DFT results

According to r2SCAN, the neutral point defect Pt_Rh in Rh2Pt (space group P-3m1, trigonal) (calculated in a cell of 27 atoms) has a density of states within about 0.4 eV of the Fermi energy of 1.478 states/eV per atom.

At the r2SCAN level, the neutral point defect Vac_P (6-fold site) in FeCo6P4 (space group P-6m2, hexagonal) (calculated in a cell of 33 atoms) (remark: not the ground state) shows a density of states within about 0.4 eV of the Fermi energy of 0.572 states/eV per atom, a spin polarisation of the electronic states near the Fermi level of -36.96 %, a net spin magnetisation per cell of 15.42 μB and a largest local magnetic moment (spin contribution) of 3.079 μB.

At the SOGGA level, Hf2ZrTiN4 (space group P4/mmm) shows a density of states within about 0.4 eV of the Fermi energy of 0.376 states/eV per atom.

According to PBEsol, the neutral point defect Ru_Zn in RuCu3Zn4 (space group P4/mmm, tetragonal) (calculated in a cell of 32 atoms) has a density of states within about 0.4 eV of the Fermi energy of 0.419 states/eV per atom.

At the HSE12s level, the neutral point defect Vac_C (site 1 of 3) in HfTi3Mo4C8 (space group P2/m, monoclinic) (calculated in a cell of 32 atoms) shows a density of states within about 0.4 eV of the Fermi energy of 0.265 states/eV per atom.

At the r2SCAN level, SrIrNi (space group Imma, orthorhombic) shows a density of states within about 0.4 eV of the Fermi energy of 0.712 states/eV per atom.

According to mBEEF, the neutral point defect B_i in Ta2VN3 (space group P-6m2, hexagonal) (calculated in a cell of 24 atoms) has a density of states within about 0.4 eV of the Fermi energy of 0.317 states/eV per atom.

According to PBEsol, the AuSn(001) surface (space group Pnma, orthorhombic) (slab thickness = 8.3 Å) has a density of states within about 0.4 eV of the Fermi energy of 0.432 states/eV per atom.

At the HSE12s level, the point defect P_S (4-fold site) in covellite CuS (16.7% P-doped) shows a density of states within about 0.4 eV of the Fermi energy of 0.248 states/eV per atom.

According to r2SCAN+rVV10, YCo2Ga2 (space group I4/mmm, tetragonal) has a density of states within about 0.4 eV of the Fermi energy of 0.585 states/eV per atom.

At the rVV10 level, Hf5ZrC4N2 (space group P3m1, trigonal) shows a density of states within about 0.4 eV of the Fermi energy of 0.176 states/eV per atom.

According to sX-LDA, La2SbTe3 (space group P4/nmm, tetragonal) has a density of states within about 0.4 eV of the Fermi energy of 0.166 states/eV per atom.

At the PBEsol level, the point defect Cu_Pd (site 3 of 3) in Sr2Pd4Ge3Si (space group P-4m2, tetragonal) (1 of 16 replaced) shows a density of states within about 0.4 eV of the Fermi energy of 0.493 states/eV per atom.

At the HSE06 level, CsTi5Se8 (space group C2/m, monoclinic) shows a density of states within about 0.4 eV of the Fermi energy of 0.343 states/eV per atom.

At the HSEsol level, the point defect Br_Se (site 3 of 4) in ordered PtSe1.6Te0.4 (space group P-3m1, trigonal) (1 of 24 replaced) shows a density of states within about 0.4 eV of the Fermi energy of 0.206 states/eV per atom.

At the r2SCAN+D3(BJ)-ATM level, the neutral point defect Sc_i in CaSc2In9 (space group P4/mmm, tetragonal) (calculated in a cell of 24 atoms) shows a density of states within about 0.4 eV of the Fermi energy of 0.445 states/eV per atom.

At the PBEsol level, TiIrCo (space group P63/mmc, hexagonal) shows a density of states within about 0.4 eV of the Fermi energy of 0.767 states/eV per atom.

According to r2SCAN+rVV10, Pd substituting for Co in Fe7Co2PtNi4 (space group P2/m) (1 in 4) has a density of states within about 0.4 eV of the Fermi energy of 0.681 states/eV per atom, a spin polarisation of the electronic states near the Fermi level of -61.95 %, a net spin magnetisation per cell of 53 μB and a largest local magnetic moment (spin contribution) of 3.130 μB.

According to r2SCAN, Y3GaO (space group Cmcm, orthorhombic) has a density of states within about 0.4 eV of the Fermi energy of 0.674 states/eV per atom.

At the PBEsol level, the point defect As_Si (next to 1 Hf, 5 Si, 1 Ta and 3 V) in HfTaVSi6 (space group P2, monoclinic) (1 of 24 replaced) shows a density of states within about 0.4 eV of the Fermi energy of 0.304 states/eV per atom.

According to r2SCAN, ordered Hf0.5Ti0.5Si (space group C2, monoclinic) has a density of states within about 0.4 eV of the Fermi energy of 0.367 states/eV per atom, an arithmetic mean of the Voigt and Reuss shear moduli of 98.14 GPa, a Young's modulus (Voigt–Reuss–Hill average) of 243.3 GPa, a ΔH_mix relative to TiSi (Cmcm) and HfSi (Cmcm) of 24.06 meV per atom, a Poisson's ratio (Voigt–Reuss–Hill average) of 0.239 and an aggregate compressional wave velocity V_P of 6.232 km s⁻¹.

At the r2SCAN+SOC level, the point defect S_P in SrYPt2P2 (space group P-3m1, trigonal) (1 of 8 replaced) shows a density of states within about 0.4 eV of the Fermi energy of 0.266 states/eV per atom.

According to r2SCAN, the point defect Nb_Hf in HfPd2Cu (space group Pmmn, orthorhombic) (1 of 8 replaced) has a density of states within about 0.4 eV of the Fermi energy of 0.401 states/eV per atom.

According to LDA, Ca2Ru2O7 (space group I41/amd, tetragonal) has a density of states within about 0.4 eV of the Fermi energy of 0.674 states/eV per atom.